Simulation summary

| Formula | Symmetry | Case | Theory | Remark | Result |
|---|---|---|---|---|---|
| Ni-Sn compound NiSn | No. 191 | (10-11) facet, slab thickness = 8.3 Å | HISS | doubtful: it includes the strain energy of another functional's geometry | surface energy 1.36 J/m2 |
| Sr2ZnSi2O7 | P-421m | Sb substituting for Zn, 1 in 4 | DFT-LDA | - | theoretical gap between filled and empty levels 0.525 eV |
| aluminum nitride (AlN) | No. 136 | (110) facet, slab thickness = 16.8 Å | GGA-PBEsol | - | surface energy 2.48 J/m2 |
| SrRuRhP2 | I-4m2 | (100) surface, 3.9 Å film | HSE06 hybrid DFT | doubtful: it includes the strain energy of another functional's geometry | surface energy 1.40 J/m2 |
| PbCd3SSe3 | No. 25 | - | r2SCAN meta-GGA | - | electron effective mass 0.43 m_e |
| Ta-V-Rh-Ni compound TaV2Rh3Ni6 | No. 12 | - | r2SCAN meta-GGA | - | bulk modulus 251 GPa |
| BaRh2Sb (barium rhodium antimonide) | No. 166 | - | PET-OMat-S (machine-learned potential) | - | elastic constant C44 12.16 GPa; Poisson's ratio (Hill average) 0.339; longitudinal speed of sound in a polycrystal 3.669 km/s; transverse speed of sound in a polycrystal 1.810 km/s; elastic Debye temperature 206.4 K |
| LaY5As3P3 | No. 8 | - | GGA-PBEsol | - | formation energy -1.61 eV/atom |
| In3Ga2Al2As7 (indium gallium aluminum arsenide) | No. 1 | - | r2SCAN meta-GGA | - | lattice constant a 4.135 Å; lattice constant b 9.273 Å; lattice constant c 10.15 Å |
| Zr5Ti3N8 (zirconium titanium nitride) | No. 123 | - | SOGGA | - | density of states within about 0.4 eV of the Fermi level 0.380 states/eV per atom |
| delta′-dititanium nitride | No. 141 | sodium atom occupying a titanium lattice site (Na_Ti), 1 in every 20 substituted | HSE06 hybrid DFT | - | density of states within about 0.4 eV of the Fermi level 0.345 states/eV per atom |
| WMoSi2 (tungsten molybdenum silicide) | No. 99 | hafnium atom occupying a molybdenum lattice site (Hf_Mo), 1 in every 8 substituted | MACE-MPA-0 (machine-learned potential) | - | substitution energy 0.40 eV |